| Crystal | Symmetry | Method | Result |
|---|---|---|---|
| tetragonal MgTaNi$_2$ | P4/mmm | r²SCAN | density of states at the Fermi energy including spin-orbit interaction 0.67 per eV per atom; E$_{coh}$ (SOC) 4.73 eV per atom |
| cubic LiScMgPt | F$\bar{4}$3m | r²SCAN | density of states at the Fermi energy including spin-orbit interaction 0.92 per eV per atom; E$_{coh}$ (SOC) 3.83 eV per atom |
| orthorhombic PdAu$_{14}$As | Amm2 | r²SCAN | density of states at the Fermi energy including spin-orbit interaction 0.36 per eV per atom |
| orthorhombic Pd$_5$AuSn$_4$ | Immm | r²SCAN | density of states at the Fermi energy including spin-orbit interaction 0.37 per eV per atom |